hcp Gd (P63/mmc): calculated and measured properties

Poisson's ratio. Measurements give 0.259 (α, 298 K), 0.26 (298 K) and 0.254 (hcp). Calculations give 0.224 with r2SCAN, 0.241 with vdW-DF3-opt2, 0.252 with vdW-DF2, 0.24 with optB86b-vdW, 0.232 with PBE, 0.203 with r2SCAN0, 0.206 with HSE06, 0.226 with AM05, 0.223 with B3LYP, 0.197 with PBE0, 0.251 with LDA, 0.237 with PBEsol, 0.212 with HSEsol and 0.238 with vdW-DF-cx.

Band gap. In the lab it is 0 eV (α, a metal, no gap). Calculations give 0.00 eV with r2SCAN+rVV10, 0.00 eV with LDA, 0.00 eV with r2SCAN+SOC, 0.00 eV with PBEsol+SOC, 0.00 eV with HSE06, 0.00 eV with RPBE, 0.00 eV with HSE03, 0.00 eV with WC, 0.00 eV with revPBE, 0.00 eV with PBEsol, 0.00 eV with PBE and 0.00 eV with r2SCAN.

Cohesive energy. Measurements give 95 kcal/mol, or 4.12 eV per atom. Calculations give 4.29 eV/atom with r2SCAN+rVV10 and 4.02 eV/atom with r2SCAN.